Crystal; Method; Remark; Result
Ag(111) (Fm-3m) on top of Sc5Ge3(0001) (P6_3/mcm); r2SCAN+rVV10; -; "work of separation per unit area 2.27 J/m^2; shortest distance across the interface 2.62 Å; contact potential difference Φ(Ag) − Φ(Sc5Ge3) 1.93 eV"
LaPd3(100) (Pm-3m) on top of MnTe(10-10) (P6_3/mmc); r2SCAN+rVV10; this method failed a lab check: work of separation; work of separation per unit area 2.10 J/m^2
film of Ag(111) on CuAl2-type Ta2B(101); r2SCAN+rVV10; -; "interface separation energy 2.72 J/m^2; work of adhesion (limited to the metal's work of cohesion) 2.48 J/m^2; equilibrium contact angle 0 degrees; interfacial distance 2.15 Å"
Pm-3m FeNi3(111) on Fm-3m Mg2Sn(111); r2SCAN+rVV10; this method failed a lab check: work of separation; work of separation per unit area 2.14 J/m^2
MoSi2(001) (I4/mmm) on top of InGaN2(010) (Pmc2_1) [wurtzite (10-10)]; r2SCAN+rVV10; this method failed a lab check: work of separation; work of separation per unit area 2.67 J/m^2
Im-3m W(110) on P-3m1 HfS2(0001); r2SCAN+rVV10; this method failed a lab check: work of separation; work of separation per unit area 1.55 J/m^2
Pbcn FeAl3Si2(001) on I41/amd Mo2N(001); r2SCAN+rVV10; -; "work of separation per unit area 3.70 J/m^2; shortest distance across the interface 2.65 Å; contact potential difference Φ(FeAl3Si2) − Φ(Mo2N) 0.91 eV"
Cr(111) (Im-3m) on top of La2O2S(0001) (P-3m1); r2SCAN+rVV10; this method failed a lab check: work of separation; work of separation per unit area 2.50 J/m^2